Formula & Symmetry & System & Functional & Remark & Principal ¹¹B hyperfine coupling constant of smallest magnitude [MHz] & Intermediate-magnitude principal value of the ¹¹B hyperfine tensor [MHz] & Principal ¹¹B hyperfine coupling constant with the largest absolute value [MHz] & Part of the ¹¹B hyperfine constant a$_{iso}$ due to core-electron spin polarization [MHz] \\
\hline
h-BN & P63/mmc & Al on B's site next to O on N's site, at the measured lattice, charge 0, spin 1/2, about Cs symmetry, nucleus: B with 3 N at 1.44 to 1.45 Å, 2.51 Å from the atom with the most spin, mean of 2 alike & DFT-HSE06 & in a test radical the isotropic part was over 25% off the all-electron value & 0.10 & -0.70 & -2.60 & -1.05 \\